First-principles data

| Formula | Case | Method | Remark | Adsorption energy (negative if bound) [eV] |
|---|---|---|---|---|
| adsorbed CH3CH2OH on Me-amd-precovered (2.5 nm⁻²) Rh(111) | 1.57 nm² cell, Me-amd: N,N'-dimethylacetamidinate | RPBE//rev-vdW-DF2 | the same calculation in rev-vdW-DF2 missed its lab check on clean surfaces | 0.32 |
| Al(CH3)2Cl adsorbed on the PF3-precovered (3.3 nm⁻²), Al/Co-terminated CoAl(110) surface | surface cell area 0.91 nm² | optB88-vdW//rev-vdW-DF2 | the same calculation in rev-vdW-DF2 missed its lab check on clean surfaces; an adsorbate has partly split | -1.26 |